Simulation summary

AgMo3 in Pm-3m
functional: EAM (force field)
volume: 17.5 Å³/atom

ordered Hf0.5Zr0.5O2 in Pmmn, (001)-plane biaxial strain: +0.8%
functional: MACE-MPA-0 (machine-learned potential)
volume: 11.7 Å³/atom